Calculated properties

According to RPBE, substitutional Sc at the Σ5(210)[001] symmetric tilt grain boundary in fcc Cu (1 Sc atom per 0.14 nm² of GB, loaded normal to the GB at 0 K, lateral dimensions fixed, 30-site bicrystal, minimum width 3.6 Å, GB spacing 12 Å, strain relative to the clean bicrystal length, tension positive) (remark: not fully relaxed; a rearranged structure's, as it has already given way in part) has a normal stress at 30% strain of 6.5 GPa.